Simulation summary

Crystal; Symmetry; Case; Functional; Remark; Result
Al–O bond cleavage in Al(OH)F(H2O)-OAl(OH)2(H2O) (a cluster model of Al2O3) by H2O2 in aqueous solution with the reagent's O–O bond left intact; -; 3 further explicit waters, etchant at 1 mol/L, a path on which the metal first binds the new group; PBE0-D3(BJ)/SMD//B3LYP-D4; "this method missed its lab check; includes the metal's uptake of water; the metal may hold too few waters; forms with a further bridge, which can be much lower, were left out"; product-complex free energy at 25 °C, referenced to the free reactants 7.2 kJ mol⁻¹
Cu; Fm-3m, #225; freestanding 4.05 nm thick membrane with (110) surface orientation, made, 32 atomic layers; RPBE on rescaled r2SCAN geometries; this method missed its lab check on elements' work functions; workfunction ϕ 4.17 eV
elementary step NH2* + O* ⟶ NH* + OH* on Al-terminated γ-phase TiAl(110); -; -; optB88-vdW//rev-vdW-DF2; not checked against measurements; reaction energy at infinite separation of the adsorbed species 0.78 eV
gas-phase ligand exchange between SiCl4 and Al(CH3)3 to form SiCl3CH3 and Al(CH3)2Cl; -; -; transition-state theory with Eckart tunneling on CCSD(T)//ωB97X-D3(BJ); not checked against measurements; "log₁₀[k_∞(100 °C)/(cm³ molec⁻¹ s⁻¹)] -26.9; log₁₀[k_∞(200 °C)/(cm³ molec⁻¹ s⁻¹)] -24.4; log₁₀[k_∞(300 °C)/(cm³ molec⁻¹ s⁻¹)] -22.7; log₁₀[k_∞(400 °C)/(cm³ molec⁻¹ s⁻¹)] -21.5"